First-principles data

* Si(110), with one H on each top Si atom, after replacing 9.6 H per nm² by I, reaction H(surface) + HI(g) → I(surface) + H2(g), 1.25 nm² cell: HSE06//r2SCAN+rVV10 (remark: r2SCAN+rVV10 missed its lab check on metals; a rebuilt layer, which a real surface needn't reach) mean reaction energy (from zero up to this coverage) -0.20 eV, mean reaction energy (from 7.2 per nm² up to this coverage) 0.33 eV
* H-terminated Ge(110) (one H per top Ge) with 26.5 O per nm² adsorbed, reaction O(g) → O(surface), 1.36 nm² cell: r2SCAN+rVV10 (remark: this method missed its lab check on metals; a rebuilt layer, which a real surface needn't reach) mean reaction energy (from zero up to this coverage) -5.47 eV